compound	space group	case	method	remark	result
tetragonal LaIrP	I41md, no. 109	r2SCAN structure	r²SCAN+SOC + Boltzmann transport with a constant mean free path	not checked against measurements	orbital contribution to the transverse MR ratio (3-axis avg., B·λ = 100 T·nm) 2.2 %; orbital contribution to the transverse MR ratio (3-axis avg., B·λ = 1000 T·nm) 51 %; longitudinal Lorentz-force magnetoresistance Δρ/ρ_0 (three-axis mean, B × mean free path = 100 T nm) 0.64 %; longitudinal Lorentz-force magnetoresistance Δρ/ρ_0 (three-axis mean, B × mean free path = 1000 T nm) 11 %
a-InGaZnO4	-	24 In atoms, defect-free, quenched sample 8	DFT-r2SCAN	such values missed their lab check, which had only other elements; a learned potential made the glass	absolute indium-115 quadrupolar coupling C_Q averaged over all indium atoms 228 MHz; magnitude of the ¹¹⁵In quadrupole coupling constant C_Q averaged over the 8 atoms with 5 O nearest neighbors 274 MHz; magnitude of the ¹¹⁵In quadrupole coupling constant C_Q averaged over the 15 atoms with 6 O nearest neighbors 197 MHz
gas-phase reaction As(vinyl)3 → AsH(vinyl)2 + C2H2	-	-	PBE0-D3(BJ)	not checked against measurements	reaction enthalpy change, ΔH_rxn (298 K) 178.4 kJ mol⁻¹; reaction entropy at a temperature of 298 K and a pressure of 1 bar 146 J/(mol K)
AuCu3-type YIn3	Pm-3m	r2SCAN structure	DFT-HSE06	-	Fermi velocity averaged over the Fermi surface 10.4 ×10⁵ m/s
monoclinic ordered Ga0.125Al0.875N	Cm, no. 8	point defect Ru_i, an ordered alloy	DD-RSH-CAM	a lower state may be missing; less sure for a partly filled d or f shell; a charge may not be stable; this method missed its lab check	charge-state transition level (+1/0) referenced to the VBM 4.38 eV; donor ionization energy (+1/0) 1.61 eV; acceptor ionization energy (0/−1) 4.60 eV; charge-state transition level (0/−1) under the CBM 1.39 eV
gas-phase reaction SeH(NHtBu) → SeH(NH2) + Me2C=CH2	-	-	transition-state theory on PBE0-D3(BJ)	not checked against measurements	log10 of the first-order rate coefficient at the high-pressure limit, in s⁻¹, at 200 °C -14.4; log10 of the first-order rate coefficient at the high-pressure limit, in s⁻¹, at 300 °C -9.4; log10 of the first-order rate coefficient at the high-pressure limit, in s⁻¹, at 400 °C -6.0
transition state in the aqueous cleavage of the Si-N bond of Si(CH3)3-NHSiH3 (a cluster model of SiCN) by water	-	3 further explicit waters, in pure water, direct path with no adduct; at this point: Si-O forms, Si-N breaks and H transfer	ωB97M-V/SMD//B3LYP-D4	-	bond order (Wiberg) of the Si–N linkage to the departing fragment 0.50; IAO charge on the central Si atom 1.46 e; leaving-nitrogen IAO charge -0.93 e; forming-bond Si–O Wiberg index 0.15
gas-phase dissociative ionization e⁻ + MeOH → CH2OH⁺ + H + 2 e⁻	-	parent molecule: methanol	PBE0-D3(BJ)//ωB97X-D3(BJ)	-	thermochemical threshold E_th(0 K) 11.56 eV
SiO2 (amorphous, OH surface density 4.1/nm²)	-	etch step (*O)3SiCl + HF(g) → (*O)2SiClF + *OH (HF breaking the Si-O back bond), at the Si that starts bonded to O at 1.61, O at 1.63, O at 1.64 and Cl at 2.01 Å, whose 1.64 Å bond breaks, 1.45 nm² cell	transition-state theory on HSE06-D3(BJ)//r²SCAN+rVV10 with a ωB97M-V cluster correction	r2SCAN+rVV10 missed its lab check on barriers; one patch of a glass that a learned potential made; one site of one small amorphous model; the surface is metastable, as it has a lower form	log base 10 of the number of barrier crossings per second per open site from the gas at 25 °C and 1 Torr -11.1; log base 10 of the number of barrier crossings per second per open site from the gas at 250 °C and 1 Torr -5.4; log base 10 of the number of barrier crossings per second per open site from the gas at 600 °C and 1 Torr -2.2; log10 of the forward rate constant (s⁻¹) at 25 °C, starting from the adsorbed reactant -11.1; log10 of the forward rate constant (s⁻¹) at 250 °C, starting from the adsorbed reactant -1.1; log10 of the forward rate constant (s⁻¹) at 600 °C, starting from the adsorbed reactant 4.2
pristine TiN(100)	-	reaction [C4H7O]* + MoF6 → F* + [C4H7O]MoF5* at a full inhibitor layer of butanal (bound by butanal → C4H7O* + ½ H2; 5.6 per nm²), 1.78 nm² cell	optB88-vdW//r²SCAN+rVV10	not checked against measurements; its electronic state is in doubt; other bonds change too	energy of the adsorbed products relative to the separated reactants -2.27 eV
SiC adsorbed on Si-terminated t-MoSi2(112)	-	-	optB88-vdW//rev-vdW-DF2	the same calculation in rev-vdW-DF2 missed its lab check; the surface itself rearranges	formation energy taking CH4(g), SiH4(g) and H2(g) as reference states 1.38 eV
the reaction O2* → 2 O* on Ru/Si-terminated CsCl-type RuSi(110) precovered with 13.4 O per nm²	-	0.97 nm² cell	r²SCAN+rVV10//rev-vdW-DF2	the same calculation in rev-vdW-DF2 missed its lab check on clean surfaces' barriers; the layer has a lower arrangement that the search missed; the surface itself rearranges; the layer rearranges into a higher form than its reference, and a lower one may exist; may include a further rebuilding of the surface; the path may rise further; any barrier to entering the layer is left out; only an estimate, as no saddle converged; the top lies below the separated reactants or products	E_TS − E(gas-phase reactant) -2.36 eV